First-principles data

Within RPBE//rev-vdW-DF2, the reaction Mo((CH3)3CNH)(NH2)* → Mo((CH3)3CN)(NH2)* + H* on Mo/N-terminated β-Mo2N(001) (remark: the program warned about an electronic state; the barrier may be too low, as DFT didn't follow the whole path) is found to have an activation barrier from the adsorbed reactant of 1.01 eV. Within r²SCAN, a vacancy on O's site in monoclinic hafnia (threefold-coordinated O site, +2 charge state) (remark: a lower structure may have been missed; this charge state may not be the stable one) is found to have a distance from the vacant site to O (the nearest O) of 2.15 Å, a distance from the vacant site to Hf (the nearest Hf) of 2.26 Å, a distance from the vacant site to Hf (the 2nd nearest Hf) of 2.28 Å, a distance from the vacant site to Hf (the 3rd nearest Hf) of 2.30 Å, a distance from the vacant site to O (the 2nd nearest O) of 2.41 Å and a distance from the vacant site to O (the 3rd nearest O) of 2.52 Å.